Calculated properties

formula; system; theory; remark; result
a-GaZnO (Ga:Zn = 5:1); Ga atom (bonded to 4 O at 1.85 to 1.87 Å) (the lower in coupling of 2 such), quenched sample no. 2, free of defects; HSE06 on r2SCAN geometries; "such values missed their lab check; a learned potential made the glass"; nuclear quadrupole coupling constant C_Q of ⁷¹Ga 14.6 MHz
reaction of HF with Si(NH2)4 in water to give NH3 and SiF(NH2)3; undissociated solutes at 1 mol L⁻¹ in pure water, no explicit solvent molecules; PBE0-D3(BJ)/SMD//B3LYP-D4; "checked against only a few measurements; the continuum hydrates HF too weakly"; Gibbs free energy change for the reaction at 25 °C -93.3 kJ mol⁻¹